WTi2SnS8 (C2/m, No. 12), [001] axis strained uniaxially by +1% by MS2 → calculated band gap 0.00 eV
cotunnite-type stannous chloride, ε_biax = +4.5% in the (100) plane, all other strains zero by rev-vdW-DF2 → mean distance to the nearest neighbour 2.711 Å, shortest distance from Sn to its first shell of neighbours 2.652 Å, longest distance from Sn to its first shell of neighbours 3.505 Å